DFT results

ThAg2 (space group P6/mmm, no. 191) was studied in r2SCAN, where its lightness (L*) equals 85, its CIELAB red-green coordinate a* equals -1, its yellowness (b*) equals 11 and its CIELAB chroma equals 11.
Within r2SCAN+rVV10 shifted to the HSE06 gap, C5H9N2NaO6 (space group P-1, no. 2) is found to have a principal refractive index at 589 nm (3° from b) of 1.46, a refractive index at 589 nm in a direction 30° from the a axis of 1.79 and a principal index of refraction at λ = 589 nm with vibration direction 24° from c of 2.34.
Within r2SCAN+rVV10, AlB12H12 (space group P-1, no. 2) is found to have a Bader partial charge averaged over Al sites of 1.74 e, a Bader partial charge averaged over B sites of 0.49 e and a Bader partial charge averaged over H sites of -0.64 e.
Within r2SCAN+rVV10, CsYbS2 (space group P63/mmc, no. 194) is found to have a B0 of 45 GPa.
Within r2SCAN, CaPdAlSi2 (space group I-4m2, no. 119) is found to have a calcium electric field gradient (Vzz) of 0.24 ×10²¹ V/m², a Ca quadrupolar asymmetry parameter ηQ of 0.00, an unsigned quadrupole coupling constant (QCC) of Ca of 0.237 MHz, a frequency of the uppermost Ca NQR line of 0.051 MHz, a palladium electric field gradient (Vzz) of -3.53 ×10²¹ V/m² and a Pd quadrupolar asymmetry parameter ηQ of 0.00.
Within r2SCAN, MgNiSi3 (space group Cmmm) (remark: elastically unstable) is found to have a mass per unit volume of 3.63 g/cm³.
Within r2SCAN, BaAg2In (space group R-3m, no. 166) is found to have a maximum ρλ over the transport axes of 50.9 ×10⁻¹⁶ Ω m² and a spin polarization of the current of -14 %.
Within r2SCAN, ScZr2NiCu2Ga3 (space group Amm2, no. 38) is found to have a shear modulus μ of 47.3 GPa, a tensile modulus of 127 GPa, a transverse contraction ratio of 0.34, a mass per unit volume of 7.20 g/cm³, a bulk modulus of 131 GPa and a universal anisotropy factor AU of 7.0.
HfPd8 (space group I4/mmm, no. 139) was studied in r2SCAN, where its distance between the nearest hafnium and palladium atoms equals 2.78 Å and its shortest Pd–Pd bond length equals 2.78 Å.
TaNb6Sb (space group Pm-3, no. 200) was studied in r2SCAN, where its lightness (L*) equals 81, its CIELAB red-green coordinate a* equals 2, its yellowness (b*) equals 2 and its CIELAB chroma equals 2.
Within r2SCAN+rVV10, C10H10CuN2O6P2 (space group P-1, no. 2) is found to have a ⟨V_Bader⟩(N) of 12.4 Å³, a ⟨V_Bader⟩(H) of 5.2 Å³, a ⟨V_Bader⟩(Cu) of 10.0 Å³, a ⟨V_Bader⟩(C) of 11.1 Å³, a ⟨V_Bader⟩(P) of 3.4 Å³ and a ⟨V_Bader⟩(O) of 17.4 Å³.
Within HSE06, CaMn4O8 (space group R-3m) is found to have a calculated Eg (direct) of 1.59 eV.